Simulation summary

[r2SCAN+rVV10] Si2O3(CO3) in Pmn21, #31: volume per atom = 12.3 Å³/atom
[DFT (r2SCAN)] manganese gold silicide Mn2Au3Si in P63/mmc, #194: volume per atom = 16.9 Å³/atom
[r2SCAN+U] VB2O4 in Pccn, #56: magnetic moment = 0.00 μ_B/atom
[r2SCAN+rVV10] TlPbOF in Pbcm, #57: density = 9.34 g/cm³, cohesive energy per atom = 3.87 eV atom⁻¹
[r2SCAN+rVV10] vanadium molybdenum selenide V2MoSe6 in P-31m, #162: largest atomic magnetic moment = 1.16 μB, volume magnetization μ_0M = 0.00 T, magnitude of the spin polarization at the Fermi level = 0.00 %
[r2SCAN+rVV10] cobalt aluminum sulfide Co2Al2S5 in Pmc21, #26: largest atomic magnetic moment = 2.21 μB, volume magnetization μ_0M = 0.00 T, lowest energy among non-FM spin configurations, referenced to FM = -159.1 meV per magnetic atom
[r2SCAN+rVV10] IrO(AsO4) in P212121, #19: largest atomic magnetic moment = 0.28 μB, volume magnetization μ_0M = 0.00 T, lowest energy among non-FM spin configurations, referenced to FM = -6 meV per magnetic atom
[r2SCAN+U] MnGaO2(BO3) in P21/c, #14: volume per atom = 8.8 Å³/atom